Nb3Rh7 (space group No. 65), (151) face by r2SCAN meta-GGA => surface energy 2.43 J/m2
Bi4Ga2S9 (space group No. 165), (0001) face by r²SCAN+rVV10 => surface energy 0.27 J/m2
SrHfN2 (space group No. 129), (001) face by r²SCAN+rVV10 => surface energy 1.06 J/m2
Ni7PtSi8 (space group No. 2), (10-1) face, non-spin-polarized by r2SCAN meta-GGA => surface energy 1.85 J/m2
CeCu2Zn3 (space group P6/mmm), (11-21) surface by r2SCAN meta-GGA => surface energy 1.34 J/m2
Zr3GaO (space group No. 63), (010) face by r2SCAN meta-GGA => surface energy 1.62 J/m2
ErMn6Sn6 (space group No. 191), (0001) face by r2SCAN meta-GGA => surface energy 0.83 J/m2
tetragonal TlInSe2 (space group I4/mcm), (110) surface by r²SCAN+rVV10 => surface energy 0.31 J/m2
Na8Cd (space group No. 139), (411) face by r²SCAN+rVV10 => surface energy 0.31 J/m2
SrAu2Ga2 (space group No. 129), (111) face by r2SCAN meta-GGA => surface energy 0.89 J/m2
Ta2C (space group No. 162), (11-21) face by r2SCAN meta-GGA => surface energy 2.93 J/m2
Y5BSe4 (space group No. 87), (001) face by r2SCAN meta-GGA => surface energy 0.64 J/m2
Y2Ni2In (space group No. 127), (100) face, non-spin-polarized by r2SCAN meta-GGA => surface energy 1.43 J/m2
MoRu7 (space group No. 187), (20-21) face by r2SCAN meta-GGA => surface energy 3.13 J/m2
Th4B2C5 (space group No. 12), (100) face by r2SCAN meta-GGA => surface energy 1.65 J/m2
La4Ga6O15 (space group Ima2), (100) surface by r2SCAN meta-GGA => surface energy 1.26 J/m2
chalcopyrite CdSnAs2, (101) face by r²SCAN+rVV10 => surface energy 0.69 J/m2
Y6FeSb2 (space group No. 189), (0001) face by r²SCAN+rVV10 => surface energy 1.27 J/m2
Sr3SiO5 (space group No. 130), (211) face by r2SCAN meta-GGA => surface energy 1.20 J/m2
Ni7PdSn8 (space group P-1), (001) surface, no spin by r2SCAN meta-GGA => surface energy 1.29 J/m2
Mn3Co3Ga2 (space group No. 160), (10-17) face by r2SCAN meta-GGA => surface energy 2.23 J/m2
K4BeAs2 (space group No. 166), (10-11) face by r2SCAN meta-GGA => surface energy 0.23 J/m2
ordered Mg0.4Zn0.6Se (space group No. 5), (30-2) face by r2SCAN meta-GGA => surface energy 0.47 J/m2
BaHg2Sn2 (space group P4/nmm), (111) surface by r2SCAN meta-GGA => surface energy 0.51 J/m2
ScHfSn (space group No. 194), (10-12) face by r2SCAN meta-GGA => surface energy 1.37 J/m2
Rb2TiTeS2 (space group No. 63), (112) face by r²SCAN+rVV10 => surface energy 0.35 J/m2
Y2Ti2Co15 (space group No. 166), (21-31) face by r2SCAN meta-GGA => surface energy 2.17 J/m2
CdSnAsP (space group No. 9), (111) face by r2SCAN meta-GGA => surface energy 0.72 J/m2
SrPdIn2 (space group Cmcm), (010) surface by r2SCAN meta-GGA => surface energy 0.66 J/m2
CoBe (space group Pm-3m), (100) surface by r2SCAN meta-GGA => surface energy 2.35 J/m2
CaCoIO6 (space group No. 149), (11-22) face, non-spin-polarized by r2SCAN meta-GGA => surface energy 1.23 J/m2
K3AlF6 (space group Fm-3m), (111) surface by r²SCAN+rVV10 (remark: may be polar) => surface energy 0.92 J/m2